Calculated properties

At the r²SCAN level, a (110) slab of Al2CoRh (P4/mmm) (8.3 Å film) (remark: doubtful: it includes the strain energy of another functional's geometry) shows a surface formation energy of 2.2 J m⁻².
At the GGA-PBE level, a (10-10) slab of AsGa6P2Sb3 (P31m) (6.2 Å film) shows a surface formation energy of 0.4 J m⁻².
According to rev-vdW-DF2, a (111) slab of cubic strontium fluoride (Fm-3m) (6.8 Å film) (remark: doubtful: it includes the strain energy of another functional's geometry) has a surface formation energy of 0.5 J m⁻². Measurements on the (111) surface of SrF2 (Fm-3m) find a surface energy of 0.42 J/m² (single crystal, (111) face, cleavage).
According to PBEsol+D3, a (100) slab of bismuth(III) selenide (Bi2Se3) (Pnma) (17.5 Å film) (remark: doubtful: it includes the strain energy of another functional's geometry) has a surface formation energy of 0.4 J m⁻².
At the PET-MAD-S 1.6 (machine-learned potential) level, a (001) slab of rock salt sodium hydride (21.6 Å film) shows a surface formation energy of 0.3 J m⁻².
At the r²SCAN+rVV10 level, a (001) slab of B20 nickel monosilicide (P2_13) (4.5 Å film) (remark: doubtful: it includes the strain energy of another functional's geometry) shows a surface formation energy of 1.3 J m⁻².
According to SevenNet-l3i5 (machine-learned potential), a (100) slab of CoIrNiSi6 (I4mm) (5.7 Å film) has a surface formation energy of 1.4 J m⁻².
At the PET-OMat-S (machine-learned potential) level, a (10-10) slab of rubidium graphite (RbC8) (P6/mmm) (17.1 Å film) shows a surface formation energy of 2.4 J m⁻².
According to SevenNet-0 (machine-learned potential), a (010) slab of Pt3Sc2Si2 (Pbam) (4.3 Å film) has a surface formation energy of 1.3 J m⁻².
At the PET-OMAD-S (machine-learned potential) level, a (11-20) slab of bismuth antimonide (BiSb) (R3m) (6.7 Å film) shows a surface formation energy of 0.6 J m⁻².
According to LDA (VWN), a (100) slab of tantalum diarsenide (TaAs2) (C2/m) (8.1 Å film) (remark: doubtful: it includes the strain energy of another functional's geometry) has a surface formation energy of 1.8 J m⁻².
According to rigid-ion Morse (force field), a (100) slab of scandia (Sc2O3) (C2/m) (16.9 Å film) has a surface formation energy of 1.7 J m⁻².
According to PBE+D3, a (11-20) slab of ordered Mg0.2Hg0.2Zn0.6S (R3m) (3.9 Å film) (remark: doubtful: it includes the strain energy of another functional's geometry) has a surface formation energy of 0.6 J m⁻².
According to GGA-PBEsol, a (100) slab of palladium tetrafluoride (PdF4) (I4_1md) (13.2 Å film) has a surface formation energy of 0.6 J m⁻².
According to MACE-MPA-0 (machine-learned potential), a (100) slab of ordered ZnS0.4Se0.4Te0.2 (Imm2) (8.0 Å film) has a surface formation energy of 0.3 J m⁻².
At the r²SCAN+SOC level, a (010) slab of Si4TaW (Cmmm) (4.0 Å film) (remark: doubtful: it includes the strain energy of another functional's geometry) shows a surface formation energy of 2.4 J m⁻².
At the MACE-MPA-0 (machine-learned potential) level, the (001) surface of TiTa2Si6 (C222) (13.1 Å film) shows a surface formation energy of 2.0 J m⁻².
At the RPBE level, a (110) slab of B1 silver(I) chloride (11.9 Å film) (remark: doubtful: it includes the strain energy of another functional's geometry) shows a surface formation energy of 0.1 J m⁻².
At the MACE-MPA-0 (machine-learned potential) level, a (001) slab of GeSiTi (C2/c) (8.7 Å film) shows a surface formation energy of 1.5 J m⁻².
At the PET-OMat-S (machine-learned potential) level, a (11-20) slab of CuPt-ordered Ga0.5Al0.5As (6.1 Å film) shows a surface formation energy of 0.7 J m⁻².
According to SevenNet-l3i5 (machine-learned potential), a (001) slab of rutile titania (P4_2/mnm) (5.9 Å film) has a surface formation energy of 0.9 J m⁻². Measurements on TiO2 (rutile, P42/mnm) find a mean surface energy of 2.2 J/m² (calorimetry).
According to PW91, a (001) slab of ordered Sn0.5Si0.5O2 (P-42_1m) (11.9 Å film) (remark: doubtful: it includes the strain energy of another functional's geometry) has a surface formation energy of 2.3 J m⁻².
According to WC, a (11-20) slab of ordered HgS0.2Se0.8 (R3m) (4.3 Å film) (remark: doubtful: it includes the strain energy of another functional's geometry) has a surface formation energy of 0.1 J m⁻².
According to MACE-MPA-0 (machine-learned potential), the (100) surface of GeSc2Se2Te2 (Imm2) (8.4 Å film) has a surface formation energy of 0.2 J m⁻².
At the GGA-PBE level, the (001) surface of orthorhombic NiGe (Pnma) (11.5 Å film) (remark: doubtful: it includes the strain energy of another functional's geometry) shows a surface formation energy of 1.4 J m⁻².
At the r²SCAN+D3(BJ) level, a (100) slab of SiZr3 (P4_2/n) (10.9 Å film) shows a surface formation energy of 2.3 J m⁻².
According to GGA-PBEsol, a (001) slab of ordered Ge0.5Si0.5O2 (P2_1) (7.0 Å film) has a surface formation energy of 1.6 J m⁻².
According to GGA-PBE, a (100) slab of Cu2LiP2 (I4/mmm) (5.8 Å film) has a surface formation energy of 0.7 J m⁻².
According to PET-MAD-S 1.6 (machine-learned potential), a (11-20) slab of C3GeSn4 (R3m) (5.7 Å film) has a surface formation energy of 0.7 J m⁻².
According to GGA-PBE, a (110) slab of GeSiW (I4mm) (11.5 Å film) (remark: doubtful: it includes the strain energy of another functional's geometry) has a surface formation energy of 2.0 J m⁻².
At the GGA-PBEsol level, a (110) slab of AsLiSe2 (C2/m) (10.8 Å film) shows a surface formation energy of 0.2 J m⁻².
According to MACE-MPA-0+D3(BJ) (machine-learned potential), the (100) surface of Sr2GaSbO6 (I4/m) (11.0 Å film) has a surface formation energy of 1.4 J m⁻².